## Sb3Ti5(0001) slab (#193)
DFT-r2SCAN results
surface energy: 1.02 J/m2